Simulation summary

hybrid DFT (HSE06) run on Hg3Te2Cl2 [I213] finished: calculated max. energy gap near EF = 2.898 eV, calculated energy gap between occupied and unoccupied states = 2.898 eV; vs measured: band gap 3.0 eV
r2SCAN+SOC run on Ag4CuZn5 [P4/mmm], (110) surface, 4.2 Å film finished: WF = 4.4 eV
PET-OMat-S (machine-learned potential) run on Au1 Ir1 Nb1 V5 [Pmm2, No. 25] finished: heat of formation = -0.2 eV/atom
DFT (r2SCAN) run on Pd5 Si1 Ti1 [P4/mmm, No. 123], neutral point defect Ti_Pd (12-fold site), supercell size: 28 atoms finished: average outward displacement of the defect's nearest neighbors = 0.006 Å, maximum host-atom displacement Δr_max = 0.066 Å